DFT results

With PET-MAD-S 1.6 (machine-learned potential), we obtain for Cd2 Cu1 Ga1 Se4 [I-4, no. 82] a volume per atom of 25.1 Å³/atom.